Simulation summary

We ran LDA on a nanosheet of MoSeTe (180°-twisted bilayer, Te-on-Mo stacking) and found that its computed smallest direct gap is 0.875 eV.
When a nanosheet of MoTe$_2$ is calculated with LDA, the computed smallest direct gap is 1.102 eV.
When a nanosheet of WSeTe (bilayer, 180° twist, Te above a hollow site) is calculated with rSCAN, the computed smallest direct gap is 0.974 eV.
We ran LDA (VWN) on a nanosheet of SnS$_2$ and found that its computed smallest direct gap is 1.663 eV.